We ran r²SCAN on Ta3Se2S2 (Cm) (remark: doubtful: it includes the strain energy of another functional's geometry) and found that its enthalpy of mixing ΔH$_{mix}$ from the C2/m end members Ta$_{3}$S$_{4}$ and Ta$_{3}$Se$_{4}$ is 12.71 meV per atom.
We ran PBE on Ta3Se3S (Cm) (remark: doubtful: the cell and its end members may not have kept one structure) and found that its enthalpy of mixing ΔH$_{mix}$ from the C2/m end members Ta$_{3}$S$_{4}$ and Ta$_{3}$Se$_{4}$ is 24.49 meV per atom.